Calculated properties

* diarsenic triselenide (As2Se3) (C2/m, No. 12), -1% uniaxial strain parallel to [010]: r2SCAN+D3(BJ) energy relative to the unstrained cell 0.695 meV/atom, uniaxial stress, positive in tension -0.943 GPa
* O6ScY3 (R-3, No. 148), +2% [11-20] uniaxial strain, lateral dimensions fixed: r²SCAN energy relative to the unstrained cell 4.583 meV/atom, uniaxial stress, positive in tension 5.131 GPa